Simulation summary

Calculations on the band of the symmetric Si-H stretch of SiH2 bonded to two Ge (one mode per cell) at the reacting site after the step SiH2(g) → SiH2* (at neighbouring atoms of two dimers in one row (bare Ge and bare Ge)) on clean Si(001)-2×1 (2.4 nm² cell) with rev-vdW-DF2 (remark: not checked against measurements; the product may have lower forms) yield an absolute IR intensity A per cell (E-field perpendicular to the surface) of 31 km/mol. Calculations on the band of the O-H stretch of weakly hydrogen-bonded OH bonded to Si (the higher in wavenumber of 2 such; 4 modes per cell) at the reacting site after the step O-H* + MoOCl4 → O-MoOCl3* + HCl on α-cristobalite SiO2(101) surface with 4.9 single silanol groups per nm² (A_cell = 1.6 nm²) with GGA-PBEsol (remark: not checked against measurements; the product may have lower forms) yield an absolute IR intensity A per cell (E-field perpendicular to the surface) of 150 km/mol. Calculations on the band of the bend of NH bonded to two Si (2 modes per cell) at the reacting site before the step N-H* + SiH2I2 → N-SiH2I* + HI on β-Si3N4(0001) with 6.0 NH2 and 6.0 NH per nm² (1.5 nm² cell) with rev-vdW-DF2 (remark: not checked against measurements) yield an absolute IR intensity A per cell (E-field perpendicular to the surface) of 18 km/mol.